Computed values

Calculations on rhombohedral RbErO2(0001) covered by orthorhombic ditungsten carbide (101) with r²SCAN+rVV10 yield a shortest interfacial contact distance of 3.44 Å and a dipole potential step across the interface of 3.17 eV.

Calculations on P6/mmm YSi2(10-10) on Pca21 CoAsS(010) with r²SCAN+rVV10 yield a shortest interfacial contact distance of 2.28 Å and a dipole potential step across the interface of -0.70 eV.

With r²SCAN+rVV10, we obtain for anti-Ruddlesden–Popper Ca4Bi2O(001) covered by orthorhombic germanium selenide (100) a work of separation (WoS) of 0.65 J/m², a shortest interfacial contact distance of 2.99 Å and a dipole potential step across the interface of 0.55 eV.

Calculations on trigonal silicon nitride (10-10) covered by cubic germanium(110) with r²SCAN+rVV10 yield a work of separation (WoS) of 2.20 J/m², a shortest interfacial contact distance of 1.86 Å and a dipole potential step across the interface of 0.08 eV.

Calculations on Fm-3m HfO2(110), distorted by relaxation, on P42/mnm IrO2(100) with r²SCAN+rVV10 (remark: it rests on a soft mode; an idealized interface; this method failed its lab check) yield a static (relaxed-ion) inverse interfacial capacitance of 2.2 m²/F and an excess equivalent oxide thickness Δteq with ions relaxed in the field of 0.8 Å.

Calculations on aluminum arsenide (001) covered by Zr3Ir with r²SCAN with HSE06 band edges (remark: this method failed its lab check) yield a barrier height ΦBn of 0.57 eV and a barrier height ΦBp of 1.42 eV.

With DFT-r2SCAN, we obtain for crystalline Pt3Nb on amorphous HfO2 (remark: a learned potential made the glass; this method failed its lab check) a gate electrode EWF of 4.603 eV.

Calculations on the PtSeS/zirconium nitride iodide vdW heterojunction with HSE06 with r²SCAN's spin-orbit shift yield a calculated band gap Eg of ZrNI of 1.168 eV and a calculated band gap Eg of PtSeS of 2.111 eV.